A Nb atom (bonded to 5 Cl, and to O of the surface) of intact adsorbed NbCl5 on am-SiO2 with a surface OH concentration of 4.1 per nm² (surface coverage 0.69 nm⁻²) was studied in HSE06 ΔSCF on r2SCAN+rVV10 geometries (remark: its lab check passed, but had no case like this; one small patch, and a learned potential made the glass; the surface is metastable, as it has a lower form; its calibration, in a metal, may not carry over; less sure for a transition metal in a compound), where its Nb 3d5/2 XPS peak position on a binding-energy scale zeroed at the adsorbate-free surface's vacuum level and calibrated with one measured line equals 213.85 eV.